formula; symmetry; method; calculated density [g cm⁻³]; ⟨dNN⟩ [Å]; unit cell dimension a [Å]; unit cell dimension b [Å]; lattice parameter c [Å]; average of the 3 shortest interatomic distances from the Zn site [Å]
Sr-Zn-Ga compound Sr₂ZnGa₃; Pmm2; DFT-r2SCAN; 4.845; 2.813; 4.321; 4.735; 7.534; 2.504